Computed values

gallium zinc oxide (amorphous, 1 Ga per 5 Zn), Ga atom (neighbours O at 1.76, 1.78 and 1.80 Å; nearest metal Zn at 3.00 Å; 2.09 Å from the defect) at an O vacancy (charge +2; the missing O was bonded to 2 Ga and 1 Zn; nearest metals Ga at 2.1 Å, Zn at 2.6 Å, Zn at 3.0 Å, Ga at 3.3 Å and Zn at 3.4 Å) by DFT-r2SCAN (remark: not checked against measurements; a learned potential made the glass; without the cell's charged background, about 0.2 eV higher per unit of positive charge; with the core hole its sign may differ) → initial-state Ga 1s binding-energy shift (relative to its element's mean in the defect-free film) 1.21 eV, initial-state Ga 1s binding-energy shift (relative to the same atom without the defect) 1.41 eV
a-InGaZnO4 (cooling rate 3 K/ps), O atom (bonded to 2 In and 1 Ga; 2.50 Å from the defect) at an O vacancy holding one H (charge -1; as H on metal; the missing O was bonded to 2 In and 2 Zn; nearest metals In at 1.7 Å, Zn at 1.9 Å, In at 2.1 Å, Zn at 2.4 Å and Ga at 3.4 Å) by LAK on r²SCAN geometries (remark: such values missed their lab check; a learned potential made the glass; it may ionize in a larger cell; metals trap two of the electrons, and in HSE06 such forms are almost never as stable as charge +1) → quadrupole coupling C_Q of ¹⁷O 5.14 MHz
orthorhombic Ir1 Si1 in Pnma, MnP-type cell with c > a > b, [010] shear loading on (101), otherwise stress-free by DFT-r2SCAN (remark: past the first instability in r2SCAN) → strain normal to the plane (at 17.5% shear strain) 2.3 %, strain normal to the plane (at 21% shear strain) 2.2 %
reaction of VCl4 with SiH4 to form V(SiH3)Cl3 and HCl in the gas phase by ωB97X-D3(BJ) → V-Cl distance (reacting bond in the first reactant) 2.12 Å, V-Cl Mayer bond order (reacting bond in the first reactant) 1.20, Hirshfeld charge on the V in the first reactant 0.34 e, H-Si distance (reacting bond in the second reactant) 1.48 Å, H-Si Mayer bond order (reacting bond in the second reactant) 0.96